Computed values

Q: What does LDA give for PbSnO2Se (P4/mmm) (remark: doubtful)?
A: The density of states within about 0.2 eV of the Fermi energy is 0.086 states/eV per atom.

Task: estimate the PBE result for AuAl (P2_1/m).
Answer: density of states within about 0.2 eV of the Fermi energy 0.273 states/eV per atom